Calculated properties

Ti<sub>3</sub>Au<sub>2</sub> [I4/mmm, No. 139] / HSE / density of electronic states g(E) within roughly 0.2 eV on either side of the Fermi level 0.803 states/eV per atom
KCoO<sub>2</sub> [P4/nmm, No. 129] / r²SCAN (remark: not the ground state; without LO-TO splitting) / highest Γ-point phonon frequency 780 cm^-1
Cs<sub>4</sub>AuLiAs<sub>2</sub> [C2/m, No. 12] / r²SCAN / lowest zone-center optical phonon frequency (negative if imaginary) 36.34 cm^-1 / direction-averaged optical dielectric constant 6.066 / directionally averaged long-wavelength refractive index 2.463
Ba<sub>2</sub>Zn<sub>2</sub>SiGa [P-6m2, No. 187] / GGA-PBEsol / average volume per atom 26.6 Å^3/atom
Al<sub>4</sub>SnO<sub>8</sub> [C2/m, No. 12] / GGA-PBEsol / v<sub>t</sub> (polycrystal) 4.525 km s⁻¹ / θ<sub>D</sub>^el 682.6 K
Pd<sub>2</sub>CuIn [P4/mmm, No. 123], constrained to the Ag<sub>2</sub>CuIn lattice / DFT-LDA / density of electronic states g(E) within roughly 0.2 eV on either side of the Fermi level 0.337 states/eV per atom
Pt<sub>5</sub>Tl [Cmmm, No. 65] / r²SCAN (remark: without LO-TO splitting) / highest Γ-point phonon frequency 168 cm^-1
Li<sub>2</sub>CdGeSe<sub>2</sub>Te<sub>2</sub> [Fmm2, No. 42], biaxially strained by +1% in the (010) plane / r²SCAN / average volume per atom 28.1 Å^3/atom